Calculated properties

formula  case  method  remark  result
amorphous SiO2 with 4.1 OH per nm²  reaction [C2H3O2]* + Mo(NtBu)2(NMe2)2 → NMe2* + [C2H3O2]Mo(NtBu)2(NMe2) (Mo(NtBu)2(NMe2)2 = bis(tert-butylimido)bis(dimethylamido)molybdenum) at a full inhibitor layer of acetic acid (bound by AcOH + OH* → C2H3O2* + H2O; 3.4 per nm²), 1.45 nm² cell, gas at 10 Pa  transition-state theory on r²SCAN+rVV10  not checked against measurements; from a constrained structure, not a true saddle; one patch of a glass that a learned potential made; the slab has a lower form; with estimated vibrations  log10 of net reaction events per site per second at 150 °C, disregarding competing reactions -9.7; log10 of net reaction events per site per second at 250 °C, disregarding competing reactions -8.7; log10 of net reaction events per site per second at 350 °C, disregarding competing reactions -8.0
a-Si3N4 with 4.3 NH2/nm² and 4.3 NH/nm²  reaction N-H* + HBpin → N-B(pin)* + H2 (HBpin = pinacolborane), 1.16 nm² cell, gas at 10 Pa  transition-state theory on optB88-vdW//r²SCAN+rVV10  r2SCAN+rVV10 missed its lab check on sticking probabilities; its edge-sharing tetrahedra may be unusually reactive; one patch of a glass that a learned potential made; the slab has a lower form  log10 of net reaction events per site per second at 150 °C, disregarding competing reactions -1.7; log10 of net reaction events per site per second at 250 °C, disregarding competing reactions -1.8; log10 of net reaction events per site per second at 350 °C, disregarding competing reactions -1.8; log10 of net reaction events per site per second at 450 °C, disregarding competing reactions -1.8
bare (0001) face of ruthenium  reaction [S]* + Ru(EtCp)2 → EtCp* + [S]Ru(EtCp) (Ru(EtCp)2 = bis(ethylcyclopentadienyl)ruthenium) at a full inhibitor layer of benzenethiol (bound by PhSH → C6H5* + S* + ½ H2; 1.9 per nm²), 1.57 nm² cell, gas at 10 Pa  transition-state theory on rev-vdW-DF2//r²SCAN+rVV10  not checked against measurements; from a constrained structure, not a true saddle; the separated products may be too high; with estimated vibrations  log10 of net reaction events per site per second at 150 °C, disregarding competing reactions -51.6; log10 of net reaction events per site per second at 250 °C, disregarding competing reactions -41.2; log10 of net reaction events per site per second at 350 °C, disregarding competing reactions -34.1
bare (110) face of tungsten  reaction PhSH → S* + C6H5* + H* (in which further bonds part too; PhSH = benzenethiol), 1.13 nm² cell, gas at 10 Pa  transition-state theory on optB88-vdW//r²SCAN+rVV10  r2SCAN+rVV10 missed its lab check on sticking probabilities; a lower path may exist; other bonds change too; with estimated vibrations  log10 of net reaction events per site per second at 150 °C, disregarding competing reactions 4.4; log10 of net reaction events per site per second at 250 °C, disregarding competing reactions 4.3; log10 of net reaction events per site per second at 350 °C, disregarding competing reactions 4.3; log10 of net reaction events per site per second at 450 °C, disregarding competing reactions 4.3
non-crystalline HfO2 with 6.7 surface OH groups per square nanometer  reaction O-H* + Hf(NMe2)4 → O-Hf(NMe2)3* + HNMe2 (Hf(NMe2)4 = tetrakis(dimethylamido)hafnium) at a full inhibitor layer of ethanol (bound by EtOH + OH* → C2H5O* + H2O; 5.9 per nm²), 1.19 nm² cell, gas at 10 Pa  transition-state theory on HSE06-D3(BJ)//r²SCAN+rVV10  not checked against measurements; a lower path may exist; from a constrained structure, not a true saddle; one patch of a glass that a learned potential made; the final products' energy is unknown; with estimated vibrations  log10 of net reaction events per site per second at 150 °C, disregarding competing reactions -47.9; log10 of net reaction events per site per second at 250 °C, disregarding competing reactions -39.8; log10 of net reaction events per site per second at 350 °C, disregarding competing reactions -34.3
non-crystalline Al2O3 with 7.2 surface OH groups per square nanometer  reaction OH* + Si(nBu)(OH)3 → C4H11O3Si* + H2O (Si(nBu)(OH)3 = butyltrihydroxysilane), 1.11 nm² cell, gas at 10 Pa  transition-state theory on optB88-vdW//r²SCAN+rVV10  r2SCAN+rVV10 missed its lab check on sticking probabilities; one patch of a glass that a learned potential made; the slab has a lower form; with estimated vibrations  log10 of net reaction events per site per second at 150 °C, disregarding competing reactions -1.4; log10 of net reaction events per site per second at 250 °C, disregarding competing reactions 2.1; log10 of net reaction events per site per second at 350 °C, disregarding competing reactions 3.6; log10 of net reaction events per site per second at 450 °C, disregarding competing reactions 3.2